Simulation summary

## monoclinic C10H7N3S2 (P21/m, no. 11)
r2SCAN+rVV10 shifted to the HSE06 gap results
refractive index at 589 nm for light polarized along b: 1.75
principal refractive index at 589 nm (axis inclined 39° to c): 1.84
refractive index for 589 nm light polarised at an angle of 47° to the a-axis: 2.19

## Bi(SO3)F (P21/m)
r2SCAN shifted to the HSE06 gap + spin-orbit coupling results
n(589 nm) nearly ⊥ bc: 1.81
refractive index at 589 nm for light polarized along b: 1.96
principal refractive index at 589 nm (axis inclined 3° to c): 1.97

## tetragonal BaMnPF (P4/nmm, no. 129)
r2SCAN shifted to the HSE06 gap results
n(E ⊥ c) at 589 nm: 3.19
c-axis refractive index at 589 nm: 2.53

## Li4PtSiO6 (C2)
r2SCAN shifted to the HSE06 gap results
refractive index at 589 nm normal to the ab plane: 1.93
refractive index at 589 nm for light polarized along b: 2.12
real part of the refractive index for E ∥ a at 589 nm: 2.13

## hexagonal In3PO4 (P63, no. 173)
r2SCAN shifted to the HSE06 gap results
n(E ⊥ c) at 589 nm: 2.81
c-axis refractive index at 589 nm: 4.29

## LaCuOS (P4/nmm)
r2SCAN shifted to the HSE06 gap results
n(E ⊥ c) at 589 nm: 2.65
c-axis refractive index at 589 nm: 2.50

## tetragonal RbTlIBr (P4/mmm, no. 123)
r2SCAN shifted to the HSE06 gap + spin-orbit coupling results
n(E ⊥ c) at 589 nm: 2.02
c-axis refractive index at 589 nm: 2.26

## orthorhombic PbErCuSe3 (Pnma, no. 62)
r2SCAN shifted to the HSE06 gap results
real part of the refractive index for E ∥ a at 589 nm: 3.48
refractive index at 589 nm for light polarized along b: 3.67
c-axis refractive index at 589 nm: 3.47